* Al₃O₄(OH) (C2, no. 5), (101̄) face: r²SCAN surface energy 1.68 J/m²
* LiSr₂BiSe (P2₁/m, no. 11), neutral Se vacancy: r²SCAN change of the net moment by a vacancy 0.00 μB
* Lu₃SeS (P4/nmm, no. 129): r²SCAN+D4 (remark: the magnetic order is undecided) largest atomic moment 0.08 μB, magnetisation 0.04 T, size of the spin polarisation at Fermi level 16 %
* ordered Ga₀.₅Al₀.₅Sb (I4̄2d, no. 122): r²SCAN density 4.85 g/cm³, energy above competing phases 3 meV/atom, cohesive energy 3.12 eV/atom
* La2IrTa3O12 (P-31m): r²SCANh formation energy -3.03 eV per atom
* HgZnSi2As4 (I-4): r²SCAN shear modulus 41 GPa, Young's modulus 104 GPa
* Li₂MgNiAs₂(110) surface (I4̄2d, no. 122): PET-MAD adsorption energy of whole H2 by a learned potential, which relaxed the structures -0.07 eV
* Bi₂O₂S (Pnnm, no. 58): HSE06 calculated band gap 1.53 eV
* Sr2YTaO6 (P21/c), (010) surface: r²SCAN surface energy 1.28 J/m²
* Pt₄Au₃In(111) surface (P4/mmm, no. 123): r²SCAN work function 5.05 eV
* ZrSn₂O₆ (Pbcn, no. 60): r²SCAN volume 12.1 Å³ per atom
* Ag₁₅BiAl₁₆Se₂₄S₈ (P1, no. 1): r²SCANh calculated band gap with spin-orbit coupling 1.64 eV, density 4.80 g/cm³, energy above competing phases 34 meV/atom
* Co₃GeSi₂ (P2₁, no. 4): r²SCAN volume 11.0 Å³ per atom
* Ca₃WO₆ (P2₁/c, no. 14): r²SCANh calculated least direct gap 4.73 eV, density 5.20 g/cm³, energy above competing phases 8 meV/atom
* Hg₁₃Se₂ (C2/m, no. 12), no spin: r²SCAN+rVV10 density 11.88 g/cm³, cohesive energy 1.00 eV/atom, states at Fermi level 0.262 per eV per atom
* Al₃BC₃ (P3̄c1, no. 165): r²SCAN shear modulus 66 GPa, Young's modulus 173 GPa; vs measured: Al3BC3 (phase not stated): shear modulus 64 GPa (ceramic), Young's modulus 163 GPa (ceramic)